First-principles data

## hydroxylated α-cristobalite SiO$_{2}$(101) (single silanols, 4.9 OH/nm²), reaction Ge-O-H* + SiMe3(NMe2) → Ge-O-SiMe3* + HNMe2 (next cycle's ligand exchange; following O-H* + GeCl4 → O-GeCl3* + HCl and then O-GeCl3* + H2O → O-GeCl2(OH)* + HCl and then O-GeCl2(OH)* + H2O → O-GeCl(OH)2* + HCl and then O-GeCl(OH)2* + H2O → O-Ge(OH)3* + HCl; the grafted Ge is bonded to one O of the surface), 1.63 nm² cell
HSE06-D3(BJ)//r2SCAN+rVV10 results
remark: not checked against measurements
adsorption energy prior to reaction (negative values indicate binding): -0.99 eV
reaction energy with reactants and products at infinite separation: -1.02 eV
energy change on going from infinitely separated reactants to surface-bound products, before any desorb: -1.35 eV
desorption energy of the gas-phase product: 0.33 eV

## hydroxylated α-Al$_{2}$O$_{3}$(0001) with 15.3 bridging OH per nm², reaction O-H* + TiF4 → O-TiF3* + HF (first ligand exchange), 1.37 nm² cell
r2SCAN+rVV10 results
remark: not checked against measurements
adsorption energy prior to reaction (negative values indicate binding): -1.26 eV
reaction energy with reactants and products at infinite separation: -0.92 eV
energy change on going from infinitely separated reactants to surface-bound products, before any desorb: -1.76 eV
desorption energy of the gas-phase product: 0.84 eV

## silicon (100)-(2×1) with a single fluorine on each dimer atom, etch step (*Si)CF3 + F(g) → *Si• + CF4(g) (F• breaking the last C-Si back bond, from the C side; once the site has reacted with 2 F2; C in place of the reacting Si atom), 1.18 nm² cell
rev-vdW-DF2//r2SCAN+rVV10 results
remark: not checked against measurements
pre-reaction adsorption energy, negative for a bound state: -0.44 eV
ΔE (separated reactants → separated products): -3.40 eV

## H-covered Ge(111) with one adatom bound to each topmost Ge, etch step (*Ge)GeHCl2 + HCl(g) → *GeH + GeHCl3(g) (HCl breaking the last Ge-Ge back bond), 1.25 nm² cell
r2SCAN+rVV10 results
remark: not checked against measurements
pre-reaction adsorption energy (negative = favorable): -0.24 eV
ΔE$_{rxn}$ with reactants and products at infinite separation: 0.12 eV
final-state energy relative to the separated reactants (products still adsorbed): -0.15 eV
desorption energy of the gas-phase product: 0.27 eV

## unpassivated clean InN(10$\bar{1}$0) surface, reaction Al(CH3)3(g) → Al(CH3)2* + CH3* (dissociative adsorption; Al(CH3)2 goes to the N atom and CH3 to the In atom) at two top atoms that face each other across a trough (bare In and bare N), 1.61 nm² cell
rev-vdW-DF2//r2SCAN+rVV10 results
remark: not checked against measurements
adsorption energy prior to reaction, negative for binding: -2.14 eV
reaction energy with the separated reactants as the zero of energy, to the product: -2.19 eV

## amorphous InGaZnO4 with 6.9 OH per nm², reaction OH* + NH3 → NH2* + H2O (surface group's replacement), 1.16 nm² cell
r2SCAN+rVV10 results
remark: not checked against measurements; one patch of a glass that a learned potential made
adsorption energy prior to reaction (negative values indicate binding): -1.06 eV
reaction energy with reactants and products at infinite separation: 0.30 eV
energy change on going from infinitely separated reactants to surface-bound products, before any desorb: -0.84 eV
desorption energy of the gas-phase product: 1.14 eV

## amorphous Si$_{3}$N$_{4}$ with 4.3 × 10¹⁴ F/cm² and 4.3 × 10¹⁴ NH/cm², etch step (*N)2(*NH)SiF + HF(g) → (*N)(*NH)SiF2 + *NH (HF breaking the Si-N back bond (to *N)), at the Si that starts bonded to F at 1.59, N at 1.69, N at 1.80 and N at 1.84 Å, whose 1.80 Å bond breaks, 1.16 nm² cell
HSE06-D3(BJ)//r2SCAN+rVV10 results
remark: not checked against measurements; one patch of a glass that a learned potential made; one site of one small amorphous model; the surface is metastable, as it has a lower form
pre-reaction adsorption energy (negative = favorable): -0.47 eV
reaction energy at the most favourable site found (product relative to separated reactants): -2.17 eV

## otherwise H-covered cubic SiC(001)-2×1 (3C polytype), reaction H(g) + CH3* → CH4(g) (abstraction by a radical) at a surface Si atom, a neighbouring Si bears H, 1.52 nm² cell
rev-vdW-DF2//r2SCAN+rVV10 results
remark: not checked against measurements; the surface has already gained unpaired spins
adsorption energy prior to reaction, negative for binding: -0.73 eV

## bare Nb(110), reaction WCl5 → WCl4* + Cl* (dissociative adsorption), 1.23 nm² cell
r2SCAN+rVV10 results
remark: not checked against measurements
adsorption energy prior to reaction, negative for binding: -7.97 eV

## amorphous HfO$_{2}$ with a surface OH concentration of 6.7 per nm², reaction O-AlMe2* + H2O → O-AlMe(OH)* + CH4 (co-reactant's ligand exchange; following O-H* + AlMe3 → O-AlMe2* + CH4; the grafted Al is bonded to one O and one OH of the surface), 1.19 nm² cell
ωB97M-V//r2SCAN+rVV10 results
remark: not checked against measurements; one patch of a glass that a learned potential made
adsorption energy prior to reaction, negative for binding: -0.73 eV
overall reaction energy at the best site found, separated reactants to separated products: -2.14 eV

## clean GaAs(001)-c(4×4)α surface, reaction H2O(g) → OH* + H* (dissociative adsorption; OH goes to the Ga atom and H to the As atom) at the two atoms of one dimer (bare Ga and bare As), the dimer is the middle one of its block, 1.28 nm² cell
HSE06-D3(BJ)//r2SCAN+rVV10 results
remark: not checked against measurements
adsorption energy prior to reaction, negative for binding: -0.68 eV
reaction energy with the separated reactants as the zero of energy, to the product: -0.26 eV

## bare α-MoO3(010), ligand transfer O* + CH3COCl → O-CO(CH3)* + Cl*, which hands Cl to a top Mo atom (originally bonded to 6 O), 1.29 nm² cell
RPBE//r2SCAN+rVV10 results
remark: not checked against measurements; the slab may be too thin
pre-reaction adsorption energy, negative for a bound state: 0.29 eV
reaction energy with the separated reactants as the zero of energy: 1.58 eV